Simulation summary

When H_i–N_O in monoclinic HfO2 (on the O site with 3 Hf neighbours at a mean 2.08 Å, net spin 1 μB at charge +1 and 0 μB at charge 0) is calculated with HSE06 (remark: one charge is never the lowest (negative U); such values missed their lab check), the PL FWHM (0 K, electron capture, initial charge +1) is 0.58 eV.